Simulation summary

trigonal Nb3SnS7Se [P3m1, no. 156] | PET-OMat-S (machine-learned potential) (remark: doubtful: it includes the strain energy of another functional's geometry) | E_f: -0.7 eV per atom
tetragonal Y2CoCuC [P4/mmm, no. 123] | rSCAN | E_f: -0.4 eV per atom
tetragonal Ir4CuAl3 [P4/mmm, no. 123] | GGA-PBEsol | E_f: -0.7 eV per atom
TaAu5 [Cmmm] | DFT-LDA (remark: doubtful: it includes the strain energy of another functional's geometry) | E_f: 0.1 eV per atom
tetragonal YSc2Au3 [P4/mmm, no. 123] | r²SCAN | E_f: -0.9 eV per atom
trigonal Cd4SSeTe2 [P3m1, no. 156] | GGA-PBEsol | E_f: -0.5 eV per atom
tetragonal Pt2AuCu [P4mm, no. 99] | GGA-PBEsol | E_f: 0.0 eV per atom
rhombohedral Ga2GeS [R-3m, no. 166] | DFT-LDA | E_f: -0.2 eV per atom